Relaxed structures from a DFT study of interstitial Li at the As core of the 30° Shockley partial in GaAs (F-43m)

They can include metastable forms and reference structures, such as a clean host or a free molecule. Learned potentials proposed many of the starting structures, and made any amorphous part.

The defect in the dipole's cell (As288Ga288Li, charge -1), relaxed in r2SCAN:
577
Lattice="21.4436 -19.6645 0.9696 20.3312 19.6645 -0.8532 0 0 16.0337" pbc="T T T"
As 12.497 9.407 -0.362
Ga 28.73 10.248 -0.285
As 17.194 6.13 -0.185
As 24.156 6.128 -0.153
Ga 19.515 6.941 -0.152
Ga 26.462 6.948 -0.206
As 19.493 9.396 -0.164
As 26.433 9.401 -0.208
Ga 14.831 10.216 -0.234
Ga 21.81 10.213 -0.157
As 14.857 12.676 -0.206
Ga 17.253 3.675 -0.118
Ga 24.221 3.675 -0.1
As 21.818 12.668 -0.121
Ga 17.189 13.487 -0.132
Ga 24.132 13.49 -0.149
As 24.171 15.945 -0.075
As 17.252 15.942 -0.045
Ga 19.583 16.775 -0.017
As 12.8 -0.422 0.141
Ga 15.103 0.416 0.064
Ga 26.862 -2.858 0.235
Ga 12.939 -2.88 0.282
As 31.644 -3.586 0.393
Li 9.831 -0.903 0.437
Ga 10.679 -6.16 0.474
Ga 31.625 -6.068 0.493
As 10.642 -3.697 0.474
As 8.381 -6.977 0.6
Ga 6.153 -2.893 0.723
Ga 34 -2.808 0.861
As 6.31 -0.427 0.859
Ga 4.023 0.421 0.945
As 41.208 -0.426 1.106
Ga 38.925 0.412 1.164
As 4.239 2.877 1.201
As 34.16 -0.366 1.28
Ga 6.593 3.685 1.27
As 6.643 6.145 1.366
Ga 34.49 3.747 1.505
As 34.529 6.189 1.534
Ga 8.988 6.928 1.552
Ga 11.33 10.254 1.616
As 11.407 2.815 1.691
As 32.19 2.997 1.674
As 13.687 6.126 1.723
Ga 29.911 7.005 1.67
As 29.892 9.445 1.693
Ga 13.732 3.666 1.804
Ga 27.681 3.683 1.848
As 27.625 6.139 1.789
Ga 16.015 6.943 1.805
As 16.002 9.401 1.784
As 22.965 9.391 1.843
Ga 18.328 10.214 1.837
Ga 25.274 10.208 1.807
As 25.267 12.658 1.844
As 18.434 2.857 1.907
As 25.384 2.857 1.908
Ga 20.745 3.671 1.917
As 20.682 6.124 1.86
Ga 22.994 6.939 1.852
As 18.344 12.671 1.874
Ga 20.666 13.491 1.893
As 23.223 -0.42 2.044
As 30.043 -0.409 1.952
Ga 18.567 0.406 2.046
Ga 25.522 0.404 2.006
As 20.72 15.947 1.976
Ga 23.041 16.783 1.956
As 16.27 -0.416 2.082
As 18.73 -16.789 2.209
Ga 21.044 -15.959 2.177
As 21.046 -3.686 2.187
Ga 16.395 -2.868 2.203
Ga 23.358 -2.871 2.189
Ga 11.661 0.411 2.185
As 21.109 -13.504 2.252
Ga 16.501 -12.668 2.31
Ga 23.43 -12.685 2.263
As 16.505 -10.219 2.332
As 23.453 -10.228 2.289
Ga 18.814 -9.405 2.289
Ga 25.778 -9.417 2.333
As 18.792 -6.953 2.27
As 25.77 -6.959 2.305
Ga 14.152 -6.145 2.339
Ga 21.104 -6.139 2.255
As 14.099 -3.694 2.285
As 28.054 -3.68 2.282
Ga 30.373 -2.821 2.319
Ga 11.871 -9.412 2.443
Ga 28.095 -6.136 2.376
Ga 32.168 0.656 2.374
As 30.452 -10.258 2.481
As 11.848 -6.963 2.46
As 32.794 -6.934 2.534
Ga 7.238 -6.188 2.636
Ga 9.53 -2.931 2.593
As 7.243 -3.751 2.708
Ga 35.136 -6.15 2.756
As 35.19 -3.692 2.843
Ga 37.547 -2.891 2.938
As 2.867 -0.416 2.948
Ga 7.469 0.417 2.89
Ga 0.573 0.417 3.016
As 9.633 -0.565 3.093
As 37.784 -0.438 3.149
Ga 35.503 0.364 3.246
As 7.759 2.851 3.285
As 35.617 2.853 3.458
Ga 10.14 3.587 3.614
As 10.158 6.075 3.595
Ga 33.378 7 3.551
As 12.495 9.405 3.649
Ga 31.084 3.851 3.688
As 31.051 6.266 3.677
Ga 12.488 6.928 3.7
Ga 28.737 10.223 3.723
As 14.938 2.843 3.844
As 28.843 2.863 3.839
As 17.194 6.127 3.824
Ga 26.465 6.948 3.8
As 19.492 9.394 3.844
As 26.433 9.397 3.8
Ga 14.827 10.219 3.775
As 14.848 12.683 3.805
As 21.919 2.853 3.93
Ga 17.253 3.673 3.892
Ga 24.22 3.67 3.907
As 24.16 6.124 3.853
Ga 19.514 6.94 3.857
Ga 21.809 10.212 3.852
As 21.815 12.667 3.887
Ga 17.181 13.489 3.881
Ga 24.128 13.49 3.864
As 24.167 15.946 3.941
As 19.762 -0.417 4.05
Ga 22.058 0.401 4.034
Ga 28.915 0.382 3.976
As 17.237 15.945 3.974
Ga 19.568 16.778 3.993
As 26.631 -0.422 4.053
Ga 15.136 0.396 4.099
As 22.189 -16.785 4.172
Ga 17.579 -15.965 4.231
Ga 24.522 -15.96 4.183
As 17.575 -3.689 4.205
As 24.535 -3.693 4.217
Ga 19.876 -2.868 4.177
As 12.854 -0.434 4.196
As 17.642 -13.506 4.297
As 24.589 -13.502 4.267
Ga 19.953 -12.685 4.264
Ga 26.922 -12.69 4.333
As 19.969 -10.229 4.29
Ga 15.349 -9.408 4.344
Ga 22.286 -9.412 4.289
As 15.326 -6.961 4.328
As 22.27 -6.958 4.268
Ga 17.63 -6.14 4.272
Ga 24.59 -6.147 4.293
Ga 12.954 -2.889 4.305
Ga 26.851 -2.866 4.251
As 13.045 -10.227 4.42
As 26.953 -10.226 4.352
As 29.299 -6.935 4.408
As 31.658 -3.584 4.398
Ga 29.287 -9.409 4.459
Ga 10.71 -6.207 4.514
Ga 31.629 -6.067 4.499
As 10.69 -3.774 4.547
As 8.397 -7.001 4.613
Ga 6.144 -2.881 4.745
Ga 34.038 -2.846 4.853
As 6.289 -0.416 4.884
Ga 32.251 0.652 4.858
Ga 4.012 0.421 4.981
As 41.166 -0.421 5.118
Ga 38.874 0.413 5.196
As 4.231 2.879 5.217
As 34.371 -0.431 5.274
Ga 6.584 3.686 5.282
As 6.64 6.146 5.379
Ga 34.51 3.753 5.479
As 34.536 6.192 5.533
As 32.227 2.976 5.636
Ga 8.985 6.929 5.561
Ga 11.328 10.255 5.624
As 11.38 2.77 5.698
As 13.676 6.104 5.73
Ga 29.905 7.004 5.711
As 29.894 9.437 5.717
Ga 13.716 3.635 5.807
Ga 27.672 3.683 5.827
As 27.619 6.137 5.798
Ga 16.006 6.931 5.811
As 15.997 9.391 5.789
Ga 18.323 10.205 5.845
Ga 25.273 10.201 5.815
As 30.241 -0.351 5.947
As 18.446 2.856 5.912
As 25.377 2.855 5.917
Ga 20.753 3.672 5.925
As 20.686 6.124 5.867
Ga 22.997 6.937 5.857
As 22.963 9.388 5.851
As 25.262 12.649 5.852
As 18.34 12.662 5.88
Ga 20.66 13.485 5.9
Ga 18.625 0.408 6.049
Ga 25.486 0.401 6.042
As 20.708 15.94 5.98
Ga 23.022 16.779 5.962
As 16.351 -0.426 6.077
As 23.199 -0.424 6.066
As 18.717 -16.787 6.221
Ga 21.035 -15.958 6.188
As 21.044 -3.688 6.196
Ga 16.426 -2.879 6.211
Ga 23.354 -2.874 6.199
Ga 11.622 0.351 6.206
As 21.104 -13.501 6.261
Ga 16.506 -12.667 6.314
Ga 23.426 -12.681 6.271
As 16.507 -10.219 6.339
As 23.452 -10.223 6.298
Ga 18.815 -9.405 6.297
Ga 25.78 -9.41 6.345
As 18.792 -6.954 6.279
As 25.777 -6.95 6.315
Ga 14.174 -6.169 6.346
Ga 21.102 -6.14 6.264
As 14.139 -3.719 6.284
As 28.075 -3.659 6.288
Ga 30.401 -2.784 6.318
Ga 28.105 -6.122 6.383
As 30.45 -10.258 6.491
Ga 11.891 -9.474 6.451
As 11.893 -7.047 6.459
As 32.789 -6.933 6.545
Ga 7.235 -6.205 6.636
Ga 9.542 -3.023 6.609
As 7.232 -3.768 6.718
Ga 35.129 -6.148 6.775
As 35.173 -3.689 6.877
As 2.821 -0.419 6.948
Ga 37.523 -2.877 6.956
Ga 0.549 0.422 7.011
Ga 7.34 0.414 6.96
As 9.521 -0.629 7.232
As 37.699 -0.416 7.193
Ga 35.406 0.447 7.33
As 7.755 2.84 7.297
As 35.596 2.906 7.48
Ga 10.15 3.584 7.624
As 10.155 6.071 7.601
Ga 33.382 6.97 7.566
Ga 31.085 3.726 7.675
As 31.072 6.176 7.677
Ga 12.487 6.925 7.704
As 12.493 9.402 7.654
Ga 28.728 10.227 7.732
As 14.95 2.845 7.845
As 28.813 2.883 7.839
As 17.197 6.129 7.83
Ga 26.461 6.939 7.811
As 26.431 9.389 7.808
Ga 14.827 10.212 7.782
As 14.852 12.673 7.81
Ga 28.998 0.439 7.912
As 21.921 2.852 7.942
Ga 17.262 3.676 7.894
Ga 24.223 3.672 7.917
As 24.155 6.124 7.864
Ga 19.516 6.94 7.864
As 19.49 9.394 7.852
Ga 21.807 10.209 7.859
As 21.808 12.663 7.896
Ga 17.183 13.485 7.885
Ga 24.119 13.482 7.869
As 24.142 15.934 7.945
As 26.697 -0.41 8.032
As 17.24 15.94 7.971
Ga 19.567 16.775 7.999
As 12.965 -0.463 8.123
As 19.761 -0.418 8.079
Ga 15.212 0.404 8.061
Ga 22.05 0.4 8.06
As 22.183 -16.782 8.18
Ga 17.576 -15.957 8.246
Ga 24.514 -15.952 8.193
As 17.583 -3.694 8.223
As 24.541 -3.685 8.225
Ga 19.881 -2.87 8.192
As 17.638 -13.499 8.309
As 24.585 -13.497 8.276
Ga 19.95 -12.681 8.274
Ga 26.921 -12.694 8.347
As 19.969 -10.225 8.3
Ga 22.285 -9.409 8.299
As 15.331 -6.972 8.346
As 22.272 -6.953 8.277
Ga 17.633 -6.146 8.287
Ga 24.593 -6.14 8.302
Ga 12.992 -2.921 8.294
Ga 26.86 -2.858 8.252
As 13.048 -10.256 8.445
As 26.951 -10.229 8.363
Ga 15.348 -9.421 8.357
As 29.295 -6.935 8.418
As 31.643 -3.584 8.41
Ga 29.284 -9.41 8.468
Ga 10.738 -6.311 8.483
Ga 31.624 -6.067 8.51
As 10.762 -3.905 8.487
As 8.397 -7.005 8.616
Ga 6.111 -2.895 8.745
Ga 34 -2.806 8.877
As 6.146 -0.426 8.908
Ga 3.904 0.437 8.993
As 41.18 -0.425 9.119
Ga 38.905 0.414 9.178
As 4.219 2.882 9.227
As 34.164 -0.364 9.296
Ga 6.591 3.666 9.301
As 6.639 6.131 9.393
Ga 34.49 3.747 9.528
As 34.529 6.188 9.563
Ga 8.984 6.922 9.57
Ga 11.328 10.252 9.631
As 11.43 2.796 9.693
As 32.19 2.996 9.693
As 13.69 6.125 9.734
Ga 29.91 6.994 9.688
As 29.896 9.431 9.71
As 9.581 -0.635 9.796
Ga 13.744 3.665 9.808
As 27.623 6.133 9.807
Ga 16.017 6.942 9.819
As 16.001 9.4 9.799
Ga 25.275 10.206 9.821
As 18.442 2.857 9.921
As 25.383 2.855 9.927
Ga 20.75 3.673 9.933
Ga 27.68 3.678 9.867
As 20.684 6.125 9.876
Ga 22.996 6.939 9.868
As 22.965 9.391 9.859
Ga 18.326 10.212 9.854
As 18.338 12.667 9.891
As 25.269 12.656 9.853
Ga 20.657 13.486 9.91
As 30.043 -0.408 9.97
Ga 25.522 0.403 10.029
As 20.7 15.941 9.992
Ga 23.014 16.776 9.972
As 16.323 -0.422 10.098
As 23.223 -0.42 10.072
Ga 11.775 0.375 10.069
Ga 18.604 0.408 10.07
As 18.721 -16.787 10.227
Ga 21.034 -15.955 10.196
As 21.047 -3.686 10.211
Ga 16.426 -2.874 10.221
Ga 23.358 -2.871 10.21
As 21.103 -13.5 10.27
Ga 16.5 -12.669 10.332
Ga 23.424 -12.681 10.282
As 23.449 -10.225 10.307
Ga 18.813 -9.406 10.31
As 18.793 -6.953 10.295
As 25.768 -6.957 10.324
Ga 21.104 -6.139 10.276
As 14.141 -3.718 10.3
As 28.052 -3.679 10.3
Ga 30.373 -2.821 10.336
As 16.505 -10.22 10.357
Ga 25.776 -9.414 10.354
Ga 14.172 -6.168 10.356
Ga 28.094 -6.135 10.394
Ga 9.573 -3.022 10.426
Ga 32.17 0.655 10.393
As 30.45 -10.262 10.498
Ga 11.891 -9.472 10.47
As 11.89 -7.044 10.482
As 32.792 -6.935 10.55
Ga 7.242 -6.189 10.637
As 7.255 -3.747 10.7
Ga 35.134 -6.151 10.773
Ga 7.49 0.373 10.836
As 35.188 -3.693 10.861
Ga 37.543 -2.891 10.957
As 2.781 -0.423 10.976
Ga 0.513 0.422 11.042
As 37.782 -0.438 11.172
Ga 35.503 0.364 11.268
As 7.807 2.805 11.293
As 35.615 2.852 11.481
Ga 10.182 3.579 11.627
As 10.166 6.068 11.605
Ga 33.379 7.001 11.587
Ga 31.085 3.851 11.708
As 31.052 6.266 11.699
Ga 12.493 6.93 11.711
As 12.496 9.406 11.663
Ga 28.738 10.225 11.733
As 17.196 6.129 11.839
Ga 26.465 6.949 11.817
As 26.434 9.398 11.814
Ga 14.828 10.22 11.791
As 14.848 12.683 11.822
As 14.942 2.854 11.854
As 21.917 2.854 11.95
As 28.843 2.864 11.859
Ga 17.258 3.675 11.904
Ga 24.219 3.671 11.925
As 24.16 6.125 11.871
Ga 19.516 6.941 11.873
As 19.493 9.395 11.86
Ga 21.809 10.212 11.867
As 21.815 12.666 11.901
Ga 17.181 13.489 11.899
Ga 24.128 13.489 11.871
As 24.166 15.943 11.942
Ga 28.916 0.382 11.996
As 17.235 15.944 11.993
Ga 19.565 16.776 12.016
As 12.85 -0.439 12.135
As 19.755 -0.415 12.09
As 26.632 -0.421 12.074
Ga 15.127 0.406 12.064
Ga 22.053 0.402 12.064
As 22.177 -16.782 12.191
Ga 24.511 -15.952 12.205
As 17.574 -3.685 12.238
As 24.534 -3.692 12.237
Ga 19.876 -2.867 12.203
Ga 17.575 -15.964 12.252
As 17.64 -13.506 12.318
As 24.583 -13.497 12.286
Ga 19.951 -12.684 12.284
As 19.968 -10.228 12.311
Ga 22.284 -9.411 12.309
As 22.269 -6.957 12.289
Ga 17.629 -6.137 12.299
Ga 24.589 -6.144 12.313
Ga 12.966 -2.892 12.285
Ga 26.851 -2.866 12.27
Ga 26.922 -12.696 12.355
As 26.953 -10.23 12.37
Ga 15.348 -9.406 12.371
As 15.325 -6.957 12.363
As 29.299 -6.936 12.424
As 10.703 -3.777 12.443
As 31.658 -3.585 12.416
As 13.045 -10.226 12.471
Ga 29.287 -9.412 12.476
Ga 10.712 -6.212 12.468
Ga 31.629 -6.069 12.516
As 8.398 -6.998 12.616
Ga 6.142 -2.878 12.739
Ga 34.038 -2.847 12.872
As 6.27 -0.414 12.853
Ga 3.994 0.419 12.948
Ga 32.253 0.651 12.877
As 41.155 -0.423 13.158
Ga 38.867 0.412 13.227
As 4.237 2.872 13.223
As 34.373 -0.434 13.296
Ga 6.606 3.65 13.289
As 6.649 6.121 13.388
Ga 34.51 3.753 13.503
As 34.537 6.192 13.563
Ga 8.99 6.92 13.572
Ga 11.329 10.252 13.64
As 11.419 2.802 13.711
As 32.227 2.976 13.655
As 13.689 6.126 13.744
Ga 29.906 7.015 13.729
As 29.891 9.453 13.734
Ga 13.733 3.665 13.819
Ga 27.672 3.688 13.845
As 27.62 6.144 13.816
Ga 16.016 6.943 13.827
As 16.003 9.4 13.806
Ga 25.274 10.206 13.83
As 9.452 -0.589 13.871
As 18.436 2.858 13.932
As 25.378 2.858 13.935
Ga 20.747 3.67 13.943
As 20.683 6.124 13.884
Ga 22.995 6.938 13.874
As 22.964 9.39 13.867
Ga 18.329 10.211 13.862
As 18.347 12.667 13.897
As 25.264 12.655 13.861
Ga 20.668 13.489 13.916
As 30.243 -0.351 13.965
As 20.723 15.944 13.996
Ga 23.042 16.78 13.973
As 16.269 -0.413 14.102
As 23.198 -0.422 14.09
Ga 11.64 0.371 14.109
Ga 18.57 0.407 14.074
Ga 25.486 0.404 14.062
As 18.715 -16.788 14.24
Ga 21.032 -15.958 14.208
As 21.042 -3.687 14.22
Ga 16.399 -2.865 14.231
Ga 23.352 -2.872 14.22
As 21.104 -13.502 14.28
Ga 16.506 -12.665 14.337
Ga 23.426 -12.681 14.292
As 23.453 -10.223 14.316
Ga 18.814 -9.404 14.319
As 18.791 -6.952 14.303
As 25.778 -6.949 14.331
Ga 21.101 -6.139 14.285
As 14.103 -3.69 14.309
As 28.077 -3.66 14.305
Ga 30.402 -2.784 14.335
As 16.506 -10.216 14.364
Ga 25.78 -9.409 14.36
Ga 14.154 -6.142 14.367
Ga 28.107 -6.123 14.4
Ga 9.526 -2.946 14.431
As 30.452 -10.265 14.505
Ga 11.872 -9.412 14.481
As 11.851 -6.963 14.488
As 32.79 -6.935 14.562
Ga 7.235 -6.194 14.638
As 7.244 -3.758 14.705
Ga 35.13 -6.149 14.793
As 35.174 -3.69 14.896
Ga 7.486 0.404 14.893
Ga 37.526 -2.879 14.976
As 2.866 -0.419 14.96
Ga 0.582 0.418 15.033
As 37.701 -0.419 15.222
As 7.784 2.835 15.315
Ga 35.408 0.443 15.353
As 35.6 2.901 15.498
Ga 10.162 3.594 15.632
As 10.163 6.079 15.617
Ga 33.374 6.994 15.584
Ga 31.085 3.732 15.692
As 31.071 6.184 15.694
Ga 12.493 6.932 15.722
Ga 29 0.442 15.928
As 14.933 2.859 15.867
As 28.814 2.887 15.855
As 26.701 -0.41 16.048
As 21.917 2.854 15.96
As 19.735 -0.416 16.092
Ga 22.032 0.401 16.075
As 22.194 -16.784 16.193
Ga 24.526 -15.959 16.204
As 17.562 -3.685 16.24
As 24.544 -3.685 16.241
Ga 19.866 -2.868 16.209
Ga 17.579 -15.959 16.265
As 17.641 -13.501 16.327
As 24.591 -13.502 16.29
Ga 19.953 -12.683 16.293
As 19.972 -10.226 16.317
Ga 22.288 -9.409 16.316
As 22.275 -6.954 16.294
Ga 17.621 -6.138 16.303
Ga 24.595 -6.14 16.318
Ga 26.927 -12.697 16.351
As 26.954 -10.232 16.373
Ga 15.341 -9.406 16.375
As 15.315 -6.955 16.363
As 29.297 -6.938 16.433
As 13.034 -10.222 16.463
Ga 29.287 -9.413 16.482
